Computed values

## MoO3 (Cmcm)
r2SCAN+rVV10 results
electron effective mass: 0.28 m_e

## Ba2TeI2 (P-3m1)
r2SCAN+rVV10 results
mean Bader basin volume (Ba): 29.8 Å³
mean Bader basin volume (Te): 57.5 Å³
mean Bader basin volume (I): 57.5 Å³

## LaTiAs2 (R-3m)
r²SCAN results
mean interband ε2 from 800 to 2500 nm: 16

## Cu4Lu3Si4 (Immm)
r²SCAN results
formation energy: -0.66 eV/atom

## C24H16Cu2FeI4N8 (P-1)
r2SCAN+rVV10 results
electrons per atom (filled shells, N 2p): 3.5
band centre from the valence band top (filled shells, N 2p): -5.30 eV
electrons per atom (filled shells, H 1s): 0.6
band centre from the valence band top (filled shells, H 1s): -7.08 eV
electrons per atom (filled shells, I 5p): 4.9
band centre from the valence band top (filled shells, I 5p): -3.00 eV

## Sn2MnLa6S14 (P3)
r²SCAN results
bulk over shear modulus: 2.10
longitudinal sound speed: 4.56 km/s
transverse sound speed: 2.46 km/s
mean sound speed: 2.75 km/s
Debye temperature: 282 K
minimum lattice thermal conductivity: 0.63 W/(m K)

## 2H-NbSe2 (P63/mmc)
r2SCAN+rVV10 results
reflectance (450 nm): 41 %
reflectance (550 nm): 35 %
reflectance (633 nm): 32 %
reflectance (650 nm): 32 %

## Au2PtMg4 (R-3m)
r²SCAN results
interband ε2 (3 eV): 7.8
interband ε2 (5 eV): 3.1